Formula & Symmetry & System & Theory & Remark & Result \\
\hline
ordered Hf$_{0.5}$Zr$_{0.5}$O$_2$ & Pc & La$_{\mathrm{Zr}}$-Y$_{\mathrm{Hf}}$ complex, polar orthorhombic phase, Hf and Zr in alternate (001) planes, charge -1, spin 1/2, about C1 symmetry, nucleus: Zr with 7 O at 2.03 to 2.31 Å, 2.13 Å from the atom with the most spin & DD-PBE0 on HSE06 geometries & this charge is never the stable one; the isotropic part is numerically unsure by about 3 MHz; the isotropic part lacks core polarization & isotropic ⁹¹Zr hyperfine coupling a 14.6 MHz \\
AlN & - & O$_{\mathrm{N}}$-O$_{\mathrm{N}}$ complex, charge +1, spin 1/2, about Cs symmetry, nucleus: Al with 4 N at 1.88 to 1.90 Å, 3.12 Å from the atom with the most spin & DD-PBE0 on HSE06 geometries & this charge is never the stable one; the isotropic part lacks core polarization & isotropic ²⁷Al hyperfine coupling a 25.4 MHz; axial ²⁷Al hyperfine coupling b (A∥ = a + 2b) 1.51 MHz \\
amorphous In-Ga-Zn-O (In:Ga:Zn = 4:1:1) & - & O atom (bonded to 2 In and 1 Ga; to 3 In without the defect; 3.83 Å from the defect) at interstitial H (charge +1; as a hydroxyl; nearest metals Ga at 2.6 Å, In at 2.6 Å, In at 2.8 Å, In at 3.0 Å and In at 3.3 Å) & HSE06 on r²SCAN geometries & such values missed their lab check; a learned potential made the glass; the structure isn't a minimum in HSE06; includes a lasting rearrangement of the glass & quadrupole coupling C_Q of ¹⁷O 4.95 MHz \\
otherwise hydrogen-terminated Si(110) surface & - & band of the symmetric Ge-H stretch of GeH3 bonded to Ge (one mode per cell) at the reacting site after the step Ge2H6(g) → Ge2H5* + H* (at two bonded surface atoms (bare Si and bare Si)), 1.3 nm² cell & r²SCAN+rVV10 & not checked against measurements; the product may have lower forms & infrared intensity (per cell, field normal to the surface) 49 km/mol \\
hexagonal La$_2$O$_3$ & - & N$_{\mathrm{O}}$-Si$_{\mathrm{La}}$ complex, charge +3, spin 1/2, on the O site with 4 La at a mean 2.39 Å, about C1 symmetry, nucleus: O with 1 N at 1.36 Å and 4 La at 2.71 to 3.03 Å, 1.36 Å from the atom with the most spin & r²SCAN on HSE06 geometries & - & quadrupole coupling eQVzz/h of ¹⁷O -11.5 MHz; net spin on the atom (in its Voronoi cell) 0.275 electrons \\
superlattice of alternating (001) layers of perovskite SrTiO$_3$ and LaScO$_3$ & - & 1 and 1 cation planes in turn, stress-free, space group Pc & r²SCAN+rVV10 & not checked against measurements & effective coordination number of La 7.9; largest displacement of La from its ideal site 0.22 Å; mean bond length of Ti 1.948 Å; shortest bond of Ti 1.883 Å; effective coordination number of Ti 5.5; largest displacement of Ti from its ideal site 0.15 Å \\
reactant complex of the gas-phase ligand exchange CuI + Al(N(CH3)2)3 → Cu(N(CH3)2) + Al(N(CH3)2)2I & - & singlet & ωB97X-D3(BJ) & - & entropy at 298 K and 1 bar relative to the separated reactants -150.3 J/(mol K); Cu-Al distance (additional bond between the two reactants) 2.58 Å; Cu-Al Mayer bond order (additional bond between the two reactants) 0.12; total Hirshfeld charge on the first reactant's atoms -0.13 e \\
outward migration of nitrogen at Ru(10-11) & - & 1.5 N atoms/nm², from its most stable site up to 2.15 Å deep to that on the surface & BEEF-vdW on rescaled rev-vdW-DF2 geometries & the same calculation in rev-vdW-DF2 missed its lab check & overall barrier (without zero-point energy) 0.12 eV \\
wurtzite Al$_{0.67}$Sc$_{0.33}$N in which Zn replaces 8.33% of the cations and O replaces 8.33% of the anions & - & stress-free, one quasi-random Al28Sc16Zn4N44O4 cell, uniform polarization reversal through the layered hexagonal structure & LDA & not checked against measurements & switching barrier 57.8 meV per formula unit; energy of the reversed state relative to the start, with the dopants left in place 17.5 meV per formula unit \\
gas-phase dissociation Rh(CO)(PMe3) → Rh(PMe3) + CO & - & - & CCSD(T)//ωB97X-D3(BJ) & not checked against measurements & bond dissociation energy at 0 K 1.78 eV \\
amorphous In-Ga-Zn-O (In:Ga:Zn = 1:3:6) & - & O atom (bonded to 1 Ga and 3 Zn; to 1 Ga and 2 Zn without the defect; 3.26 Å from the defect) at an O vacancy holding two H (charge +2; as one H on metal and a hydroxyl; the missing O was bonded to 4 Zn; nearest metals Zn at 1.8 Å, Zn at 2.1 Å, Zn at 2.7 Å, Zn at 2.9 Å and Ga at 3.5 Å) & r²SCAN & not checked against measurements; a learned potential made the glass; without the cell's charged background, about 0.2 eV higher per unit of positive charge; with the core hole its sign may differ & initial-state O 1s binding-energy shift (relative to its element's mean in the defect-free film) 0.65 eV; initial-state O 1s binding-energy shift (relative to the same atom without the defect) 0.98 eV \\
MoO$_2$(C$_2$H$_5$)Br + Zn(C$_2$H$_5$)$_2$ → MoO$_2$(C$_2$H$_5$)$_2$ + Zn(C$_2$H$_5$)Br (gas-phase ligand exchange) & - & - & r²SCAN-D4//ωB97X-D3(BJ) & not checked against measurements & reaction enthalpy at 298 K -34.2 kJ/mol \\
reaction Al(CH3CH(CH2)CH3)(Me-amd)* → Al(Me-amd)* + CH3CH(CH2)CH3* on Al-terminated Ni2Al3(10-11) & - & Me-amd: N,N'-dimethylacetamidinate & harmonic transition-state theory on rev-vdW-DF2 & this method missed its lab check on barriers & log10 of the forward rate constant in s⁻¹ (200 °C) -3.9; log10 of the forward rate constant in s⁻¹ (300 °C) -0.9; log10 of the forward rate constant in s⁻¹ (400 °C) 1.2; log10 of the backward rate constant in s⁻¹ (300 °C, per site at unit coverages) 0.6 \\
tin-doped o-Hf$_{0.5}$Zr$_{0.5}$O$_2$ (Pbcn), dopant content 6.25% of cation sites & - & clamped to the polar phase's (001) plane at -2% biaxial strain, in its own lowest orientation, one quasi-random Hf15Zr15Sn2O64 cell & GGA-PBEsol & not checked against measurements & energy relative to the polar Pca21 film 27.6 meV per formula unit \\
amorphous In-Ga-Zn-O (In:Ga:Zn = 1:3:2) & - & O atom (bonded to 1 In and 3 Zn; to 1 In and 2 Zn without the defect; 3.78 Å from the defect) at an O vacancy holding one H (charge -1; as H on metal; the missing O was bonded to 2 Ga and 1 Zn; nearest metals Ga at 1.5 Å, Ga at 1.7 Å, Zn at 2.3 Å, Ga at 3.2 Å and Ga at 3.3 Å) & HSE06 on r²SCAN geometries & such values missed their lab check; a learned potential made the glass; metals trap two of the electrons, and in HSE06 such forms are almost never as stable as charge +1 & quadrupole coupling C_Q of ¹⁷O -2.89 MHz \\
Co & P63/mmc & cleavage through a sheet of interstitial O in the (0001) plane, 4.78 O per nm² or 1 per 4 primitive cells of the plane, neutral cell, cut between atomic planes 1.98 Å apart & GGA-PBEsol & - & largest atomic magnetic moment (at a rigid opening of 0.25 Å) 1.74 μB; largest atomic magnetic moment (at a rigid opening of 0.45 Å) 1.76 μB; largest atomic magnetic moment (at a rigid opening of 0.65 Å) 1.78 μB; largest atomic magnetic moment (at a rigid opening of 0.9 Å) 1.78 μB; largest atomic magnetic moment (at a rigid opening of 1.4 Å) 1.82 μB; largest atomic magnetic moment (at a rigid opening of 2.2 Å) 1.84 μB \\
isolated Ru adatom at a close-packed step edge of Nb(110) & - & - & GGA-PBEsol & the same calculation in r2SCAN+rVV10 missed its lab check on metal adatoms; one such structure, met by chance & adsorption energy from the free atom, once it has entered or rearranged the surface -8.067 eV \\
amorphous In-Ga-Zn-O (In:Ga:Zn = 1:2:1) & - & Ga atom (bonded to 5 O; to 4 O without the defect; 2.84 Å from the defect) at interstitial H (charge -1; as a hydroxyl; nearest metals In at 2.6 Å, In at 2.6 Å, Ga at 2.7 Å, Ga at 2.8 Å and Ga at 3.0 Å) & r²SCAN & not checked against measurements; a learned potential made the glass; metals trap two of the electrons, and in HSE06 such forms are almost never as stable as charge +1; includes a lasting rearrangement of the glass; without the cell's charged background, about 0.2 eV higher per unit of positive charge; with the core hole its sign may differ & initial-state Ga 1s binding-energy shift (relative to its element's mean in the defect-free film) 0.06 eV; initial-state Ga 1s binding-energy shift (relative to the same atom without the defect) 0.11 eV \\
amorphous Ga-Zn mixed oxide with a molar Ga-to-Zn ratio of 1:2 & - & O atom (bonded to 4 Zn; 2.77 Å from the defect) at an O vacancy holding two H (charge 0; as two H on metals; the missing O was bonded to 4 Zn; nearest metals Zn at 1.6 Å, Zn at 1.8 Å, Zn at 2.3 Å, Zn at 2.6 Å and Zn at 3.4 Å) & LAK on r²SCAN geometries & such values missed their lab check; a learned potential made the glass & quadrupole coupling C_Q of ¹⁷O -2.85 MHz \\
pristine C54 TiSi$_2$(001) & - & Sn atom (bonded to 2 N, and to 2 Si of the surface) of intact adsorbed Sn(NMe2)4, coverage 0.64 per nm² & r²SCAN ΔSCF on r²SCAN+rVV10 geometries & its lab check passed, but had no case like this; the thin slab distorts; the surface is metastable, as it has a lower form; partly dissociated, with a bond stretched by over 18%; its calibration, in a metal, may not carry over; at best metastable, as a reacted form is lower & core-level Sn 3d5/2 binding energy (from the Fermi level, calibrated to one measured line) 485.80 eV \\
the reaction Rh(EtCp)(cod)* → Rh(cod)* + (EtCp)* on Rh(111) precovered with 10.2 H per nm² & - & 1.57 nm² cell, cod: 1,5-cyclooctadiene & rev-vdW-DF2 & this method missed its lab check on clean surfaces' barriers; the path may rise further; only an estimate, as no saddle converged & activation barrier from the adsorbed reactant 0.43 eV \\
O vacancy with added H near the Al$_2$O$_3$/As-terminated In$_{0.5}$Ga$_{0.5}$As(001) interface & - & 5.2 Å into the amorphous Al2O3 from interface 1, the upper As-terminated (001) face of In0.5Ga0.5As against Al2O3 & HISS & one site in one model; a lower structure may be missing; not checked against measurements & binding energy (positive if bound) relative to a free H atom (Fermi level at the VBM of In0.5Ga0.5As) 2.41 eV; binding energy (positive if bound) relative to a free H atom (Fermi level at mid-gap of In0.5Ga0.5As) 2.83 eV; binding energy (positive if bound) relative to a free H atom (Fermi level at the CBM of In0.5Ga0.5As) 3.25 eV \\
(11-20)-oriented 4H-SiC with an otherwise H-saturated surface & - & reaction SiCl2(g) + CH3* → CH2(SiHCl2)* (insertion in a surface bond) at a surface Si atom, a neighbouring C bears H, 1.07 nm² cell & HSE06-D3(BJ)//r²SCAN+rVV10 with a ωB97M-V cluster correction & not checked against measurements; a higher saddle may lie on the way & activation barrier (from the adsorbed state) 2.45 eV; transition-state energy (relative to the separated reactants) 1.75 eV; reverse barrier 3.58 eV; overall barrier (largest rise from any state to a later one) 2.45 eV \\
reaction 3/2 [Cu(Me-amd)]2(g) + 4 Al(CH3)3(g) → Cu3Al(s) + 3 Al(Me-amd)(CH3)2(g) + 6 CH3(g) & - & Me-amd: N,N'-dimethylacetamidinate & ωB97M(2) with measured sublimation enthalpies and rev-vdW-DF2's formation energy of the solid & the same calculation in ωB97M-V missed its lab check & reaction enthalpy at 298 K 4.73 eV \\
amorphous In-Ga-Zn-O (In:Ga:Zn = 2:3:1) & - & O atom (bonded to 3 Ga; 2.48 Å from the defect) at an O vacancy holding one H (charge -1; as H on metal; the missing O was bonded to 2 In and 2 Ga; nearest metals In at 1.6 Å, In at 2.1 Å, Ga at 2.2 Å, Ga at 2.3 Å and Zn at 3.4 Å) & r²SCAN & such values missed their lab check; a learned potential made the glass; metals trap two of the electrons, and in HSE06 such forms are almost never as stable as charge +1 & quadrupole coupling C_Q of ¹⁷O 4.62 MHz; field-gradient asymmetry η 0.73 \\
lead-doped β-Ga$_2$O$_3$ (C2/m) at a doping level of 6.3×10²⁰ cm⁻³ (1.67% of the gallium sites) & - & periodic array of neutral dopants, site beside 6 O, at the undoped r2SCAN lattice, site symmetry m, no spin-orbit coupling & TASK on r²SCAN geometries & not checked against measurements; another form is close in energy, and other methods may prefer it & shift on doping of the lowest level into which the valence band edge splits (minority spin) -0.169 eV; spectral weight of the lowest level into which the valence band edge splits (minority spin) 8 %; shift on doping of the second-lowest level into which the valence band edge splits (minority spin) 0.014 eV; spectral weight of the second-lowest level into which the valence band edge splits (minority spin) 90 % \\
(001) surface of SnF$_4$ & - & reaction Sn* + 4 F* + 3 Ga(NMe2)3(g) → Sn vacancy + SnF(NMe2)3(g) + 3 GaF(NMe2)2(g) at a top Sn atom (originally bonded to 6 F), 1.65 nm² cell & rev-vdW-DF2//r²SCAN+rVV10 & r2SCAN+rVV10 missed its lab check on which materials etch & overall reaction energy per atom removed 2.57 eV \\
bare (010) surface of NiSi (space group Pnma, b < a and b < c) & - & C atom (bonded to 3 H and C; one of 8 alike) of intact adsorbed Ti(OiPr)4, coverage 0.44 per nm² & r²SCAN ΔSCF on r²SCAN+rVV10 geometries & its lab check passed, but had no case like this; the thin slab distorts; the surface is metastable, as it has a lower form; partly dissociated, with a bond stretched by over 18% & core-level C 1s binding energy (from the Fermi level, calibrated to one measured line) 285.30 eV \\
BH2 adsorbed on Ir(111) precovered with 2.5 Me-amd per nm² & - & 1.61 nm² cell, Me-amd: N,N'-dimethylacetamidinate & rev-vdW-DF2 & this method missed its lab check on clean surfaces & formation energy (against BH3(g) and H2(g)) -2.11 eV \\
anatase O$_2$Ti & I4$_1$/amd & point defect Cr$_{\mathrm{Ti}}$, charge 0, spin 1, about C2v symmetry, nucleus: O with 1 Cr at 1.89 Å and 2 Ti at 1.95 to 1.99 Å, 1.89 Å from the atom with the most spin, mean of 2 alike & HSE06 & - & isotropic ¹⁷O hyperfine coupling a 4.48 MHz; axial ¹⁷O hyperfine coupling b (A∥ = a + 2b) -3.32 MHz; quadrupole coupling eQVzz/h of ¹⁷O -3.41 MHz; field-gradient asymmetry η 0.61; net spin on the atom (in its Voronoi cell) -0.005 electrons; net s spin on the atom (in its PAW sphere) -0.001 electrons \\
an extra Ir atom in amorphous GeSe2 & - & charge -1, mean over cells' lowest sites & r²SCAN & this method missed its lab check; a learned potential made the glass; the guest binds to a flaw of the glass in some cells & distance from Ir to its nearest atom 2.37 Å \\
amorphous Ga-Zn mixed oxide with a molar Ga-to-Zn ratio of 2:1 & - & O atom (bonded to 1 Ga and 2 Zn; 3.21 Å from the defect) at interstitial H (charge -1; as a hydroxyl; nearest metals Ga at 2.5 Å, Zn at 2.5 Å, Ga at 2.5 Å, Ga at 2.7 Å and Ga at 2.8 Å) & r²SCAN & not checked against measurements; a learned potential made the glass; metals trap two of the electrons; without the cell's charged background, about 0.2 eV higher per unit of positive charge; with the core hole its sign may differ & initial-state O 1s binding-energy shift (relative to its element's mean in the defect-free film) -0.83 eV; initial-state O 1s binding-energy shift (relative to the same atom without the defect) -0.08 eV \\